Simulation summary

With r2SCAN's bands fitted to HSE06's (with spin-orbit coupling), we obtain for SrZnPF (P4/nmm, tetragonal) a band gap used in the calculation (HSE06 with spin-orbit coupling) of 1.68 eV. With r2SCAN's bands fitted to HSE06's (with spin-orbit coupling), we obtain for Cu2Al2Se3S (C2) a band gap used in the calculation (HSE06 with spin-orbit coupling) of 2.44 eV. With r2SCAN's bands fitted to HSE06's (with spin-orbit coupling), we obtain for zincblende ZnS (F-43m, cubic) (temperature: 600, bands: hse06, carriers: electrons, doping: 19) a band gap used in the calculation (HSE06 with spin-orbit coupling) of 3.41 eV. Calculations on Te2Se3Br (P-1) with r2SCAN's bands fitted to HSE06's (with spin-orbit coupling) yield a band gap used in the calculation (HSE06 with spin-orbit coupling) of 1.16 eV. With r2SCAN's bands fitted to HSE06's (with spin-orbit coupling), we obtain for BaSe2S (P21) (temperature: 900, bands: hse06, carriers: electrons, doping: 19) a band gap used in the calculation (HSE06 with spin-orbit coupling) of 2.04 eV. Calculations on In6MoO12 (R-3, rhombohedral) with r2SCAN's bands fitted to HSE06's (with spin-orbit coupling) yield a band gap used in the calculation (HSE06 with spin-orbit coupling) of 3.74 eV. Calculations on ZnBe2Te3 (Cc, monoclinic) with r2SCAN's bands fitted to HSE06's (with spin-orbit coupling) yield a band gap used in the calculation (HSE06 with spin-orbit coupling) of 2.44 eV. Calculations on Zn3In2Te6 (C2, monoclinic) (temperature: 900, bands: hse06, carriers: holes, doping: 19) with r2SCAN's bands fitted to HSE06's (with spin-orbit coupling) yield a band gap used in the calculation (HSE06 with spin-orbit coupling) of 1.32 eV. Calculations on AgCuCdSiTe4 (I-4, tetragonal) with r2SCAN's bands fitted to HSE06's (with spin-orbit coupling) yield a band gap used in the calculation (HSE06 with spin-orbit coupling) of 1.11 eV. With r2SCAN's bands fitted to HSE06's (with spin-orbit coupling), we obtain for KAlSb4 (Pnma, orthorhombic) a band gap used in the calculation (HSE06 with spin-orbit coupling) of 0.70 eV. With r2SCAN's bands fitted to HSE06's (with spin-orbit coupling), we obtain for RbAs (P2_12_12_1, orthorhombic) a band gap used in the calculation (HSE06 with spin-orbit coupling) of 1.23 eV. Calculations on TlBiS2 (R-3m) with r2SCAN's bands fitted to HSE06's (with spin-orbit coupling) yield a band gap used in the calculation (HSE06 with spin-orbit coupling) of 0.38 eV. Calculations on BiAs2S4 (P1) with r2SCAN's bands fitted to HSE06's (with spin-orbit coupling) yield a band gap used in the calculation (HSE06 with spin-orbit coupling) of 1.36 eV. With r2SCAN's bands fitted to HSE06's (with spin-orbit coupling), we obtain for SrSn3Se4 (Pm, monoclinic) a band gap used in the calculation (HSE06 with spin-orbit coupling) of 0.83 eV. With r2SCAN's bands fitted to HSE06's (with spin-orbit coupling), we obtain for Al2MoO6 (P4_2/mnm, tetragonal) a band gap used in the calculation (HSE06 with spin-orbit coupling) of 2.19 eV. Calculations on AgZn2GaTe4 (I-42m) with r2SCAN's bands fitted to HSE06's (with spin-orbit coupling) yield a band gap used in the calculation (HSE06 with spin-orbit coupling) of 1.63 eV.